GaReSi (P3212, trigonal) | r²SCAN | enthalpy of formation: -0.21 eV per atom
NiCsO3 (P63/mmc, hexagonal) | r²SCAN | ρ: 4.77 g/cm³ | crystal binding energy relative to isolated atoms: 3.79 eV per atom | D(EF): 0.646 per eV per atom